Calculated properties

Ba2Si3O8 (P21), (001) biaxial strain, ε = +0.75% by PBEsol+D3(BJ) => calculated minimum direct band gap 4.688 eV
KMgIrCl6 (P312), on the lattice of RbMgIrCl6 by optB88-vdW => calculated minimum direct band gap 2.340 eV
GaSeTe (P1) by rev-vdW-DF2 => calculated minimum direct band gap 0.527 eV
Xe (Im-3m), at 0.5 GPa by HISS => calculated minimum direct band gap 7.874 eV, optical transition energy (median) 11.53 eV; vs experimental value: Xe (solid, Fm-3m) at ambient pressure: band gap 9.3 eV (55 K)
CsAcS2 (P63/mmc) by SCAN+rVV10 => calculated minimum direct band gap 3.104 eV
BiPOS2 (P4/nmm), at 2 GPa by vdW-DF2 => calculated minimum direct band gap 0.411 eV
Ba4YSbS8 (Cmmm) by TASK => calculated minimum direct band gap 1.047 eV
ilmenite-type ZnGeO3 (R-3), +3% [1-100]/[0001] shear strain by r²SCAN => calculated minimum direct band gap 3.265 eV
C2H5N3O3 (Cc), at 4 GPa by vdW-DF3-opt1 => calculated minimum direct band gap 3.073 eV
CsNaBr2 (P4/nmm), +1.5% biaxial (001) strain at constant perpendicular cell length by r²SCAN => calculated minimum direct band gap 4.794 eV
Na3BrI2 (Imm2), lattice fixed to that of Ag3BrI2 by TASK => calculated minimum direct band gap 7.221 eV
Sn3O4 (P21/c), (100) biaxial strain, ε = +3% by HSE06 => calculated minimum direct band gap 3.044 eV